DFT results

Within r2SCAN+rVV10//rev-vdW-DF2, the dissociation step *CH2C(O)O → *CH2 + *CO2 on the (111) facet of Mo (remark: the same calculation in rev-vdW-DF2 missed its lab check) is found to have a barrier height from the adsorbed reactant to the transition state of 1.29 eV.

the reaction Ru(C2H5)Cp(CO)2* → Ru(C2H4)Cp(CO)2* + H* on Ru(10-15) was studied in RPBE//rev-vdW-DF2, where its barrier height from the adsorbed reactant to the transition state equals 1.22 eV and its apparent activation barrier, referenced to the gas-phase reactant equals 0.53 eV.